Calculated properties

- non-crystalline SiO2 bearing 4.1 fluorine atoms per nm², etch step (*O)3SiF + CF4(g) → (*O)2SiF2 + *OCF3 (CF4 breaking the Si-O back bond), at the silicon atom that originally has one 1.56 Å Si-F bond and 1.61, 1.62 and 1.64 Å Si-O bonds, losing the 1.64 Å bond, 1.45 nm² per cell: transition-state theory on RPBE//r2SCAN+rVV10 (remark: r2SCAN+rVV10 missed its lab check on barriers; one patch of a glass that a learned potential made; one site of one small amorphous model; the surface is metastable, as it has a lower form) log10 of the elementary-step rate per free surface site in s⁻¹ from the gas at p = 1 Torr and T = 25 °C -63.8, log10 of the elementary-step rate per free surface site in s⁻¹ from the gas at p = 1 Torr and T = 250 °C -35.5, log10 of the elementary-step rate per free surface site in s⁻¹ from the gas at p = 1 Torr and T = 600 °C -20.3